DFT results

Task: estimate the r2SCAN+U shifted to the HSE06 gap result for monoclinic Ca₂CrNbO₆ [P2₁/c, no. 14].
Answer: absorption threshold for vertical transitions at α = 1 μm⁻¹ 4.20 eV, calculated optical absorption onset relative to E_g 0.52 eV, absorption threshold for vertical transitions at α = 10 μm⁻¹ 4.57 eV, direct-transition absorption coefficient α(589 nm) 0.00 per μm and photovoltaic efficiency limit of a 0.5 μm film from direct optical transitions 0.0 %

Task: estimate the HSE06 hybrid DFT result for triclinic Rb₃H₂I₃ [P-1, no. 2].
Answer: calculated band gap 4.8 eV

Q: What does r2SCAN meta-GGA give for trigonal CaInAlF₆ [P312, no. 149]?
A: The E_form is -3.5 eV per atom.

Q: What does r2SCAN meta-GGA give for monoclinic Zr₂TiS₄ [C2/m, no. 12]?
A: The E_form is -1.8 eV per atom.

Q: What does r2SCAN shifted to the HSE06 gap give for cubic Rb₂HgPdF₆ [Fm-3m, no. 225]?
A: The direct-transition absorption coefficient α(589 nm) is 0.00 per μm and the photovoltaic efficiency limit of a 0.5 μm film from direct optical transitions is 4.6 %.

Q: What does r2SCAN meta-GGA give for monoclinic LaWBO₆ [P2₁, no. 4]?
A: The mean Bader effective charge Q_B of La is 2.32 e, the mean Bader effective charge Q_B of W is 3.02 e, the mean Bader effective charge Q_B of B is 2.43 e and the mean Bader effective charge Q_B of O is -1.30 e.

Q: What does r2SCAN meta-GGA give for Hf4MnZn3 [P4/mmm]?
A: The E_form is -0.2 eV per atom.

Q: What does r2SCAN meta-GGA give for LaMgPt2 [R-3m]?
A: The per-atom electron population of the occupied La(5d) states is 2.1, the normalized first moment of the occupied La 5d projected density of states about E_F is -2.73 eV, the per-atom electron population of the occupied La(4f) states is 0.2, the normalized first moment of the occupied La 4f projected density of states about E_F is -2.20 eV, the per-atom electron population of the occupied Pt(5d) states is 9.2 and the normalized first moment of the occupied Pt 5d projected density of states about E_F is -3.03 eV.

Task: estimate the r2SCAN meta-GGA result for trigonal NbVGeC [P-3m1, no. 164].
Answer: per-atom electron population of the occupied Ge(4p) states 2.8, normalized first moment of the occupied Ge 4p projected density of states about E_F -3.51 eV, per-atom electron population of the occupied C(2p) states 3.2 and normalized first moment of the occupied C 2p projected density of states about E_F -4.68 eV

Q: What does r2SCAN shifted to the HSE06 gap + SOC give for orthorhombic Ca₂AgBiS₄ [Fmm2, no. 42]?
A: The calculated optical absorption onset relative to E_g is 0.15 eV, the absorption threshold for vertical transitions at α = 10 μm⁻¹ is 1.75 eV, the direct-transition absorption coefficient α(589 nm) is 17 per μm and the photovoltaic efficiency limit of a 0.5 μm film from direct optical transitions is 18.5 %.

Task: estimate the r2SCAN+rVV10 result for tetragonal La₂BeSb₄ [P-4m2, no. 115].
Answer: ħω_p 4.48 eV, r.m.s. Fermi speed 8.04 ×10⁵ m/s, resistivity–mean free path product (ρλ) 23.8 ×10⁻¹⁶ Ω m², minimum unscreened plasma frequency 1.67 eV, max. plasma freq. 5.36 eV and resistivity–mean free path product along the best axis 17.8 ×10⁻¹⁶ Ω m²

Task: estimate the r2SCAN meta-GGA result for the Mössbauer hyperfine parameters of 121Sb in monoclinic Hf₂CoSb [P2₁/m, no. 11].
Answer: δ(Sb) relative to InSb 2.25 mm/s, Sb quadrupole interaction eQV_zz 0.85 mm/s, electric field gradient V_zz at Sb -1.94 ×10²¹ V/m² and η_Q(Sb) 0.25

Task: estimate the r2SCAN+U result for monoclinic Mg₃MnO₂(BO₃)₂ [C2/m, no. 12].
Answer: per-atom electron population of the occupied Mn(3d) states 4.8, occupied Mn 3d band center relative to the valence band maximum -4.37 eV, per-atom electron population of the occupied B(2p) states 1.0, occupied B 2p band center relative to the valence band maximum -4.82 eV, per-atom electron population of the occupied O(2p) states 5.1 and occupied O 2p band center relative to the valence band maximum -3.22 eV

Q: What does HSE06 hybrid DFT give for monoclinic CsRbSiSe₂S [C2/m, no. 12]?
A: The calculated band gap is 3.5 eV.

Task: estimate the r2SCAN meta-GGA result for orthorhombic ZrRh₆Ga₅ [Cmmm, no. 65].
Answer: E_form -0.8 eV per atom

Q: What does r2SCAN meta-GGA give for monoclinic PtScF₇ [P2₁/c, no. 14]?
A: The hole eff. mass (19° from [101]) is 5.0 m₀, the m_h* along b is 9.1 m₀ and the hole eff. mass (2° from [10−1]) is 12 m₀.

Task: estimate the r2SCAN+U result for tetragonal TlVCl₂F [P4/mmm, no. 123].
Answer: E_form -1.8 eV per atom

Task: estimate the r2SCAN meta-GGA result for orthorhombic Ta₁₄VW [Cmmm, no. 65].
Answer: PDOS(E_F) of tantalum 5d orbitals per eV per atom of Ta 0.90, PDOS(E_F) of vanadium 3d orbitals per eV per atom of V 1.03 and PDOS(E_F) of tungsten 5d orbitals per eV per atom of W 0.52

Task: estimate the r2SCAN meta-GGA result for cubic perovskite BaGeO₃.
Answer: reflectivity for light of wavelength 450 nm 13 %, reflectivity for light of wavelength 550 nm 14 %, reflectivity for light of wavelength 633 nm 14 % and reflectivity for light of wavelength 650 nm 14 %

Task: estimate the r2SCAN+rVV10 shifted to the HSE06 gap result for monoclinic ZnC₄N₂S₄O₈F₁₂ [P2₁/c, no. 14].
Answer: absorption threshold for vertical transitions at α = 1 μm⁻¹ 7.68 eV, calculated optical absorption onset relative to E_g 0.05 eV, absorption threshold for vertical transitions at α = 10 μm⁻¹ 8.07 eV, direct-transition absorption coefficient α(589 nm) 0.00 per μm and photovoltaic efficiency limit of a 0.5 μm film from direct optical transitions 0.0 %

Task: estimate the r2SCAN shifted to the HSE06 gap result for YAuO3 [Pbcm].
Answer: long-wavelength refractive index 2.24, electronic part of the relative permittivity (ε_el) 5.04, index of refraction at 589 nm 2.33, static electronic birefringence 0.303, birefringence at a wavelength of 589 nm 0.351 and Abbe coefficient 20

Task: estimate the r2SCAN meta-GGA result for monoclinic Ni₃Te₂ [P2₁/m, no. 11].
Answer: N(E_F) 0.74 per eV per atom

Task: estimate the r2SCAN meta-GGA result for trigonal VCrGaC [P-3m1, no. 164].
Answer: volume per atom 12 A^3/atom

Task: estimate the r2SCAN meta-GGA result for LaCu4Si3 [P4/mmm].
Answer: unscreened Drude plasma frequency ħω_p 5.57 eV, minimum unscreened ħω_p over polarizations 4.96 eV, lowest plasmon energy 15.13 eV, −ε′/ε″ (633 nm) 0.13, fraction of incident sunlight absorbed by an opaque specimen 42 % and daylight transmission at 10 nm thickness 41 %